Calculated properties

Within r2SCAN+D3(BJ), YAuO2 in R-3m is found to have a calculated minimum direct band gap of 2.995 eV.
A substitutional tellurium impurity at the copper site in infinite-layer SrCuO2 in P4/mmm (sublattice concentration 1/8) was studied in PET-OMat-S (machine-learned potential), where its ΔE_sub equals 0.04 eV.
A substitutional bismuth impurity at the tellurium site (site 2 of 6) in CsSiTe3 in Cc (sublattice concentration 1/24) was studied in DFT (PBEsol), where its calculated E_LUMO − E_HOMO equals 0.000 eV.
The (100) surface of ScAuAg in P4/nmm (3.5 Å film) was studied in DFT (r2SCAN), where its calculated energy gap equals 0.00 eV.
Within WC, the (010) surface of Y2PdGe in Amm2 (3.9 Å film) is found to have an electron affinity χ of 1.43 eV.
ScAgGa in P63/mmc was studied in DFT (PBEsol), where its E_form equals -0.48 eV atom⁻¹.
A (11-20) slab of Co2Pd3Ni in P3m1 (d_slab = 6.6 Å) was studied in DFT (PBEsol), where its electronic density of states near the Fermi level (within about 0.2 eV) equals 1.434 states/eV per atom, its spin polarization P close to the Fermi level equals -53.09 % and its largest atomic spin magnetic moment equals 2.002 μB.
Within DFT (PBEsol), a neutral Zn vacancy (site 8 of 8) in Zn8S3Te5 in Pm (32-atom cell, from the pure elements) is found to have a formation energy of 1.86 eV.